{"compound": "Cd3Mg4O7", "space_group": "Imm2", "method": "LDA", "electron effective mass [mₑ]": 0.23}
{"compound": "tetragonal HfZrTi2O8", "space_group": "I-4", "system": "+0.5% (001) biaxial strain", "method": "GGA-PBE", "calculated bandgap energy [eV]": 3.11}
{"compound": "zinc-blende SiGe", "method": "HSE", "calculated lowest direct bandgap [eV]": 2.159}
{"compound": "hexagonal GaTe", "space_group": "P63/mmc", "method": "rev-vdW-DF2", "theoretical density [g/cc]": 5.318, "average nearest-neighbour interatomic distance [Å]": 2.852, "unit-cell parameter a [Å]": 4.940, "lattice constant c [Å]": 5.831, "minimum distance from Ga to any other atom [Å]": 2.852, "measured": "GaTe (monoclinic, C2/m): density = 5.44 g/cm³"}
{"compound": "Ba3GeSe4", "space_group": "Pm-3m", "method": "GGA-PBEsol", "remark": "without LO-TO splitting", "highest-frequency Γ mode without LO–TO splitting [cm-1]": 148}
{"compound": "cubic SrCaFeNbO6", "space_group": "F-43m", "method": "GGA-PBE", "remark": "not the ground state; doubtful", "near-Fermi-level density of states (DOS, window half-width ≈ 0.2 eV) [states/eV per atom]": 0.166, "spin polarization ratio near the Fermi energy [%]": 6.96}
{"compound": "trigonal Ga2AlPAs2", "space_group": "P3m1", "system": "ε_biax = +1.5% in the (11-20) plane, all other strains zero", "method": "AM05", "electron effective mass [mₑ]": 0.06}
{"compound": "monoclinic CdPbO2", "space_group": "P21/m", "method": "PBE+D3(BJ)", "formation energy from the elements [eV per atom]": -0.94}